Calculated properties

We ran r2SCAN+rVV10 on CdK<sub>2</sub>GeSe<sub>4</sub> [I-42m] and found that its elastic shear modulus is 15 GPa and its Young's modulus is 39 GPa. When AlCuLi [P3m1] is calculated with GGA-PBEsol, the computed band gap is 0.0 eV.